We ran r2SCAN+rVV10 on Li2AgNpCl8 (space group P-1) and found that its magnetisation is 0.078 T.
When NaMnHfS4 (sodium manganese hafnium sulfide) (space group Cm) is calculated with r²SCAN, the magnetisation is 0.30 T and the spin polarisation at Fermi level is 100 %.
When C8H12Cl6N4O2Re (space group P21/c) is calculated with r2SCAN+rVV10, the magnetisation is 0.086 T.
When magnesium thiochromite (MgCr2S4) (space group P-3m1) is calculated with r2SCAN+rVV10, the magnetisation is 0.57 T.
We ran r²SCAN on intermetallic CeNi5In (space group P63/mmc) and found that its magnetisation is 0.078 T and its spin polarisation at Fermi level is -46 %.
When intermetallic La4ScAg (space group P4/mmm) is calculated with r²SCAN, the magnetisation is 0.019 T and the spin polarisation at Fermi level is -20 %.
We ran r2SCAN+rVV10 on Ba2Eu2Sb2O (space group I4/mmm) and found that its magnetisation is 0.74 T and its spin polarisation at Fermi level is 69 %.
We ran r2SCAN+U on PbPuV2O8 (lead plutonium vanadium oxide) (space group C2/m) and found that its magnetisation is 0.24 T.
We ran r²SCAN on intermetallic FePd3Pt2 (space group P21/m) and found that its magnetisation is 0.66 T and its spin polarisation at Fermi level is -45 %.
When intermetallic Mn3Ga (space group Fm-3m) is calculated with r²SCAN, the magnetisation is 0.76 T and the spin polarisation at Fermi level is -2 %. When Mn3Ga (D0_3, Fm-3m) is measured, the saturation magnetisation is 0.113 T (300 K, sputtered film on V (001)).
We ran r2SCAN+rVV10 on Rb2UPuSe4 (rubidium uranium plutonium selenide) (space group P2/m) and found that its magnetisation is 0.37 T and its spin polarisation at Fermi level is 100 %.
We ran r2SCAN+U on CeMo2SbO9 (space group C2/c) and found that its magnetisation is 0.053 T.
We ran r²SCAN on Rb2InAt6O18 (space group R-3) and found that its magnetisation is 0.027 T and its spin polarisation at Fermi level is -71 %.
We ran r²SCAN on intermetallic Ni2RhCu (space group P4/mmm) and found that its magnetisation is 0.57 T and its spin polarisation at Fermi level is -39 %.
When intermetallic CrFe14Al (space group P4/mmm) is calculated with r²SCAN, the magnetisation is 2.03 T and the spin polarisation at Fermi level is -31 %.
When RbNa2MnBr6 (rubidium sodium manganese bromide) (space group P1) is calculated with r2SCAN+U+rVV10, the magnetisation is 0.15 T.